| Crystal | Space group | Functional | Partial DOS of Sr 4d states at E_F per eV and Sr atom | Partial DOS of Au 5d states at E_F per eV and Au atom | Partial DOS of Zn 3d states at E_F per eV and Zn atom | Partial DOS of In 5s states at E_F per eV and In atom | Partial DOS of In 5p states at E_F per eV and In atom |
|---|---|---|---|---|---|---|---|
| SrAuZn2In | #44 | r2SCAN | 0.73 | 0.087 | 0.009 | 0.052 | 0.72 |